DFT (r2SCAN) predicts that Mg4Ga5Al2 (space group P2/m) has a reflectivity for light of wavelength 450 nm of 78 %, a reflectivity for light of wavelength 550 nm of 85 %, a reflectivity for light of wavelength 633 nm of 87 % and a reflectivity for light of wavelength 650 nm of 87 %.
r2SCAN+rVV10 predicts that Rb4U3PuS12 (space group No. 229) has an energy above the convex hull of 38 meV atom⁻¹, a cohesion energy of 4.69 eV per atom, a density of 5.02 g/cm3 and a formation energy E_f calculated with spin–orbit coupling (SOC) of -1.614 eV per atom.
DFT (r2SCAN) predicts that BaCaRhIn2 (space group No. 123) has an In 5p orbital occupancy per atom of 2.5 and a centroid of the occupied In 5p PDOS (E_F = 0) of -1.84 eV.
hybrid DFT (HSE06) predicts that BaSn3Te4 (space group No. 65) has a calculated smallest direct band-gap energy E_g,dir of 0.68 eV, a calculated E_g^SOC of 0.39 eV and a calculated direct gap E_g,dir with spin-orbit coupling included of 0.44 eV.
DFT (r2SCAN) predicts that Ti8Bi2Te (space group No. 12) has a D(E_F) with spin-orbit interaction of 0.63 per eV per atom.
r2SCAN+rVV10 gives Cs2Nd2US6 (space group No. 12) a total magnetization excluding 4f moments of 0.00 μB per formula unit.
DFT (r2SCAN) predicts that La3NiRh (space group No. 12) has an imaginary part of the interband dielectric function at 0.5 eV of 69, an imaginary part of the interband dielectric function at 0.75 eV of 38, an imaginary part of the interband dielectric function at 1 eV of 32, an imaginary part of the interband dielectric function at 1.25 eV of 28, an imaginary part of the interband dielectric function at 1.5 eV of 24 and an imaginary part of the interband dielectric function at 2 eV of 19.
DFT (r2SCAN) predicts that Y4Rh3In (space group No. 123) has a volume per atom of 21.6 Å³/atom.